orthorhombic MoW (space group Cmmm), (010) slab, film 9.0 angstroms in thickness / WC / density of states N(E) averaged over approximately E_F ± 0.2 eV 0.834 states/eV per atom
L10 iron palladium, (110) slab, film 15.3 angstroms in thickness / GGA-PBE / density of states N(E) averaged over approximately E_F ± 0.2 eV 0.824 states/eV per atom / spin polarization near the Fermi level -63.88 % / maximum local spin moment 3.123 μ_B
CsCl-type FeAl, (110) slab, film 6.0 angstroms in thickness / GGA-PBEsol / density of states N(E) averaged over approximately E_F ± 0.2 eV 1.266 states/eV per atom / spin polarization near the Fermi level -69.81 % / maximum local spin moment 1.756 μ_B
WRu3 (space group P63/mmc), (0001) surface, 6.5 Å film / LDA / density of states N(E) averaged over approximately E_F ± 0.2 eV 1.069 states/eV per atom
YP (space group Fm-3m) / r²SCAN / density of states N(E) averaged over approximately E_F ± 0.2 eV 0.075 states/eV per atom
monoclinic ZrHfSe2Te2 (space group Cm), sheet, 2L / PBE+D3(BJ) / density of states N(E) averaged over approximately E_F ± 0.2 eV 0.207 states/eV per atom
orthorhombic Ni2GeSi (space group Pmn2_1), (010) slab, film 5.3 angstroms in thickness / GGA-PBEsol / density of states N(E) averaged over approximately E_F ± 0.2 eV 0.641 states/eV per atom
rhombohedral FeNi (space group R-3m), (10-10) slab, film 5.7 angstroms in thickness / GGA-PBEsol / density of states N(E) averaged over approximately E_F ± 0.2 eV 1.113 states/eV per atom / spin polarization near the Fermi level -72.46 % / maximum local spin moment 2.856 μ_B
TiVC2 (space group R-3m), (10-10) surface, 5.2 Å film / GGA-PBE / density of states N(E) averaged over approximately E_F ± 0.2 eV 0.597 states/eV per atom
trigonal Pt2Se3Te (space group P3m1), sheet, 3L / GGA-PBE / density of states N(E) averaged over approximately E_F ± 0.2 eV 0.259 states/eV per atom
orthorhombic FeCo (space group Cmmm), (100) slab, film 8.3 angstroms in thickness / r²SCAN / density of states N(E) averaged over approximately E_F ± 0.2 eV 0.613 states/eV per atom / spin polarization near the Fermi level -51.72 % / maximum local spin moment 3.120 μ_B
Hf2TaNbC4 (space group C2/m) / AM05 / density of states N(E) averaged over approximately E_F ± 0.2 eV 0.298 states/eV per atom
orthorhombic MoWTa (space group Fmm2), (100) slab, film 4.8 angstroms in thickness / GGA-PBEsol / density of states N(E) averaged over approximately E_F ± 0.2 eV 1.396 states/eV per atom
monoclinic AlCrB3 (space group Cm), (010) slab, film 5.9 angstroms in thickness / GGA-PBEsol (remark: doubtful) / density of states N(E) averaged over approximately E_F ± 0.2 eV 0.458 states/eV per atom
SrAgCoAs2 (space group P4/nmm), (100) surface, 8.7 Å film / revPBE / density of states N(E) averaged over approximately E_F ± 0.2 eV 0.685 states/eV per atom
orthorhombic ReMoS4 (space group Pmmn), sheet, 4L / GGA-PBE / density of states N(E) averaged over approximately E_F ± 0.2 eV 0.459 states/eV per atom
hexagonal ZrHf (space group P-6m2) / GGA-PBE / density of states N(E) averaged over approximately E_F ± 0.2 eV 0.894 states/eV per atom / mean magnitude of the group velocity on the Fermi surface 3.325 10⁵ m/s
B1 hafnium monocarbide, (110) slab, film 9.9 angstroms in thickness / r²SCAN / density of states N(E) averaged over approximately E_F ± 0.2 eV 0.254 states/eV per atom
rhombohedral RuMgN2 (space group R3m) / GGA-PBEsol (remark: doubtful) / density of states N(E) averaged over approximately E_F ± 0.2 eV 0.566 states/eV per atom
TiSi, (110) film, about 7 Å thick, with Ge for the outermost Si / LDA / density of states N(E) averaged over approximately E_F ± 0.2 eV 0.879 states/eV per atom
tetragonal indium (space group I4/mmm) / r²SCAN / density of states N(E) averaged over approximately E_F ± 0.2 eV 0.416 states/eV per atom / mean magnitude of the group velocity on the Fermi surface 15.95 10⁵ m/s
orthorhombic platinum silicide (space group Pnma), (100) slab, film 8.4 angstroms in thickness / LDA / density of states N(E) averaged over approximately E_F ± 0.2 eV 0.356 states/eV per atom
trigonal Fe3SSe2 (space group P3m1), sheet, layer number N = 1 / LDA (remark: doubtful) / density of states N(E) averaged over approximately E_F ± 0.2 eV 1.203 states/eV per atom / maximum local spin moment 2.232 μ_B
cubic CdMgLi2 (space group Fm-3m), (110) slab, film 9.5 angstroms in thickness / GGA-PBE (remark: doubtful) / density of states N(E) averaged over approximately E_F ± 0.2 eV 0.458 states/eV per atom
trigonal NbTiZrN3 (space group P3m1) / r²SCAN / density of states N(E) averaged over approximately E_F ± 0.2 eV 0.384 states/eV per atom
hexagonal niobium diselenide (space group P6_3/mmc), sheet, layer number N = 1 / LDA / density of states N(E) averaged over approximately E_F ± 0.2 eV 0.706 states/eV per atom
monoclinic SnNbS2Se2 (space group P2/m), sheet, 2L / LDA (remark: doubtful: the cells may differ in a second way, such as a distortion that only some of them made, so their differences needn't come from the stated change) / density of states N(E) averaged over approximately E_F ± 0.2 eV 0.423 states/eV per atom
trigonal HfSeTe (space group P3m1), sheet, layer number N = 1 / LDA / density of states N(E) averaged over approximately E_F ± 0.2 eV 0.244 states/eV per atom
tetragonal CuIr (space group P4/mmm) / GGA-PBE / density of states N(E) averaged over approximately E_F ± 0.2 eV 1.502 states/eV per atom / mean magnitude of the group velocity on the Fermi surface 3.489 10⁵ m/s
rhombohedral Mo2P2O (space group R-3m), (0001) slab, film 6.2 angstroms in thickness / r²SCAN / density of states N(E) averaged over approximately E_F ± 0.2 eV 0.896 states/eV per atom
orthorhombic Co2MoB4 (space group Immm), (001) slab, film 18.6 angstroms in thickness / r²SCAN / density of states N(E) averaged over approximately E_F ± 0.2 eV 0.325 states/eV per atom
cubic dinickel silicide (space group Fm-3m), (110) slab, film 9.4 angstroms in thickness / GGA-PBEsol / density of states N(E) averaged over approximately E_F ± 0.2 eV 0.528 states/eV per atom